Simulation summary

With AM05, we obtain for Mg<sub>3</sub>Zn<sub>2</sub>CdS<sub>3</sub>Se<sub>3</sub> (Cm, no. 8) (remark: doubtful: it includes the strain energy of another functional's geometry) a formation energy referenced to the Cm phases of MgZnSSe and MgCdSSe of 4.764 meV atom⁻¹.